Computed values

monoclinic copper germanium sulphide [Cc], +1.5% (001) biaxial strain by DFT (r2SCAN) (remark: without LO-TO splitting) => highest-frequency Γ mode without LO–TO splitting 384 cm⁻¹